Calculated properties

We ran r²SCAN on tetragonal Sc₆NiRu [I4/mmm, #139] and found that its ΔE_f is -0.26 eV atom⁻¹.
We ran r²SCAN on orthorhombic HgZn₃S₄ [Pmn2₁, #31] and found that its B/G is 2.52, its speed of longitudinal sound waves is 4.63 km/s, its transverse wave speed c_T is 2.36 km/s, its Debye-averaged speed of sound is 2.64 km/s, its T_D is 285 K and its minimum phonon thermal conductivity is 0.68 W/m·K.